{"formula": "atomic H adsorbed on Si(100)-(2×1), with one NH2 and one H on each dimer, and every NH2 on the same side of the row", "case": "surface coverage 0.85 /nm²", "xc": "r2SCAN+rVV10", "remark": "a self-trapped state could be lower; the gap nearly closes, so it's sensitive to the cell and method", "length of the shortest adsorbate-to-surface H-N bond [Å]": 1.02}
{"formula": "atomic H adsorbed on AlN(0001), with NH2 on three in four of the top Al atoms and NH3 on the rest", "case": "surface coverage 1.00 /nm²", "xc": "r2SCAN+rVV10", "remark": "the program warned about an electronic state; a self-trapped state could be lower; the gap nearly closes, so it's sensitive to the cell and method; the slab has an unscreened polarization field", "length of the shortest adsorbate-to-surface H-N bond [Å]": 1.04}
{"formula": "atomic H adsorbed on TiN(111), with a full layer of NH in the places of the next N", "case": "coverage 1.08 per nm²", "xc": "r2SCAN+rVV10", "remark": "an idealized termination", "length of the shortest adsorbate-to-surface H-N bond [Å]": 1.02}